First-principles data

formula  symmetry  method  cell volume per atom [Å3/atom]
Pd3InSn2  P-6m2  r²SCAN  21